Simulation summary

Within HSE06, Nb6ZrK2Cl18 [No. 148] is found to have a computed band gap of 0.8 eV. Within r2SCAN+rVV10, C12H13NO3S [No. 4] is found to have a computed band gap of 3.8 eV. Within r²SCAN, RuNiVGe [No. 119] is found to have a computed band gap of 0.0 eV. Y2AtBr2 [No. 12] was studied in HSE06, where its computed band gap equals 1.0 eV. CuS [No. 186] was studied in HSE06, where its computed band gap equals 0.0 eV. Rb2Pu3AsO12 [P1] was studied in HSE06, where its computed band gap equals 1.9 eV. Within HSE06, Ta12O33As [No. 5] is found to have a computed band gap of 0.0 eV. Within r²SCAN, La2AgGa3Al4 [P-4m2] is found to have a computed band gap of 0.0 eV. RuCs6F12 [No. 148] was studied in r²SCAN, where its computed band gap equals 0.0 eV. Within HSE06, Bi2Pb2KRb [No. 44] is found to have a computed band gap of 0.0 eV. Within r²SCAN, RhIrGaAl [F-43m] is found to have a computed band gap of 0.0 eV. Within HSE06, SnNi6S2 [No. 107] is found to have a computed band gap of 0.0 eV. Within HSE06, Ag3MnBr2Cl6 [C2/m] is found to have a computed band gap of 0.7 eV. KNpO2(NO3)3 [C2/c] was studied in HSE06, where its computed band gap equals 3.6 eV. Within HSE06, KIF2 [No. 166] is found to have a computed band gap of 3.1 eV. Within r2SCAN+U, TaCe2NaO6 [No. 14] is found to have a computed band gap of 1.5 eV.